Simulation summary

Rb3NiO2 (space group P42/mnm, No. 136) by r²SCAN+rVV10 shifted to the HSE06 gap -> refractive index at 589 nm (E ⊥ c) 1.87, refractive index n in the crystallographic c direction at λ = 589 nm 1.80
NiCO4 (space group P21) by r²SCAN+U -> V/N 10.5 Å^3/atom